Formula, Symmetry, Functional, Result
ErCuW2O8, P-1, r2SCAN shifted to the HSE06 gap, refractive index at long wavelengths 2.25; electronic permittivity 5.05; refractive index at 589 nm 2.40; birefringence at long wavelengths 0.310; birefringence at 589 nm 0.454; onset of direct absorption at 1 per μm 2.55 eV
K10PbHf3Mo12O48, R-3, r2SCAN shifted to the HSE06 gap, refractive index at long wavelengths 1.90; electronic permittivity 3.60; refractive index at 589 nm 1.94; birefringence at long wavelengths 0.032; birefringence at 589 nm 0.032; Abbe number 27
C5H3Cl2HgI2N, C2/c, r2SCAN+rVV10 shifted to the HSE06 gap, refractive index at long wavelengths 1.97; electronic permittivity 3.90; refractive index at 589 nm 2.05; birefringence at long wavelengths 0.193; birefringence at 589 nm 0.233; Abbe number 17
Ca3Mg2Cu2Sb4, "P-3m1, no. 164", r2SCAN+rVV10 shifted to the HSE06 gap, refractive index at long wavelengths 3.25; electronic permittivity 10.5; refractive index at 589 nm 4.15; birefringence at long wavelengths 0.125; birefringence at 589 nm 0.341; onset of direct absorption at 1 per μm 1.80 eV
BaLa2MnSe5, "I4/mcm, no. 140", r2SCAN+rVV10 shifted to the HSE06 gap, refractive index at long wavelengths 2.71; electronic permittivity 7.33; refractive index at 589 nm 3.07; birefringence at long wavelengths 0.005; birefringence at 589 nm 0.023; onset of direct absorption at 1 per μm 2.15 eV
Ba2ScWO6, R-3m, r2SCAN+U shifted to the HSE06 gap, refractive index at long wavelengths 2.42; electronic permittivity 5.84; refractive index at 589 nm 2.08; birefringence at long wavelengths 0.109; birefringence at 589 nm 0.136; onset of direct absorption at 1 per μm 1.18 eV
RaBi2F12, P1, r2SCAN shifted to the HSE06 gap, refractive index at long wavelengths 1.55; electronic permittivity 2.40; refractive index at 589 nm 1.57; birefringence at long wavelengths 0.024; birefringence at 589 nm 0.026; Abbe number 39
Ta2Ir2AlSb, "I-42d, no. 122", r2SCAN shifted to the HSE06 gap, refractive index at long wavelengths 3.95; electronic permittivity 15.6; refractive index at 589 nm 4.92; birefringence at long wavelengths 0.002; birefringence at 589 nm 0.199; onset of direct absorption at 1 per μm 1.62 eV
C15H15ClO6, "P2_1, no. 4", r2SCAN+rVV10 shifted to the HSE06 gap, refractive index at long wavelengths 1.66; electronic permittivity 2.75; refractive index at 589 nm 1.68; birefringence at long wavelengths 0.157; birefringence at 589 nm 0.175; Abbe number 36
Ca4SeS3, P4/mmm, r2SCAN shifted to the HSE06 gap, refractive index at long wavelengths 2.16; electronic permittivity 4.66; refractive index at 589 nm 2.25; birefringence at long wavelengths 0.001; birefringence at 589 nm 0.002; Abbe number 18
CrMoF5, "P2_1/c, no. 14", r2SCAN+U shifted to the HSE06 gap, refractive index at long wavelengths 1.54; electronic permittivity 2.37; refractive index at 589 nm 1.56; birefringence at long wavelengths 0.018; birefringence at 589 nm 0.019; Abbe number 48
Cs2MnSe2, Ibam, r2SCAN+rVV10 shifted to the HSE06 gap, refractive index at long wavelengths 2.06; electronic permittivity 4.23; refractive index at 589 nm 2.16; birefringence at long wavelengths 0.104; birefringence at 589 nm 0.134; Abbe number 13
CaBi2MnO6, R3, r2SCAN+U shifted to the HSE06 gap, refractive index at long wavelengths 2.44; electronic permittivity 5.95; refractive index at 589 nm 2.58; birefringence at long wavelengths 0.063; birefringence at 589 nm 0.087; Abbe number 12
AgFe2F8, C2/m, r2SCAN+U shifted to the HSE06 gap, refractive index at long wavelengths 1.73; electronic permittivity 2.99; refractive index at 589 nm 1.80; birefringence at long wavelengths 0.222; birefringence at 589 nm 0.282; Abbe number 11
PbBiIO6, "P312, no. 149", r2SCAN shifted to the HSE06 gap, refractive index at long wavelengths 2.16; electronic permittivity 4.65; refractive index at 589 nm 2.25; birefringence at long wavelengths 0.139; birefringence at 589 nm 0.162; Abbe number 15
Rb3NdTm2Te6, "C2/m, no. 12", r2SCAN+rVV10 shifted to the HSE06 gap, refractive index at long wavelengths 2.47; electronic permittivity 6.09; refractive index at 589 nm 2.75; birefringence at long wavelengths 0.155; birefringence at 589 nm 0.279; onset of direct absorption at 1 per μm 2.85 eV